Simulation summary

amorphous phase of GeSe, reaction Ge-Se + H2O → Ge-OH + H-Se of one molecule with one Ge-Se bond, at one 2.47 Å bond picked as typical, with the attacked Ge bonded to 2 Se and 2 Ge, and the leaving Se to 3 Ge at angles of 111° and 116° to the bond, in the product
functional: r²SCAN+rVV10
remark: a learned potential made the glass
Bader charge on the attacked Ge atom: 0.85 e
AIM charge on the departing selenium atom: -0.28 e
AIM charge on the oxygen atom from the reactant molecule: -1.24 e
Bader effective charge of the H atom that undergoes transfer: -0.04 e

amorphous GeO2, reaction Ge-O + CH3OH → Ge-OCH3 + H-O of one molecule with one Ge-O bond, at one 1.76 Å bond picked as typical, with the attacked Ge bonded to 4 O, and the leaving O to 2 Ge at an angle of 116° to the bond, at the transition state
functional: r²SCAN+rVV10
remark: a learned potential made the glass; the highest of 2 saddles; a higher saddle may lie on the way
Bader charge on the attacked Ge atom: 2.50 e
AIM charge on the departing oxygen atom: -1.22 e
AIM charge on the oxygen atom from the reactant molecule: -1.22 e
Bader effective charge of the H atom that undergoes transfer: 0.64 e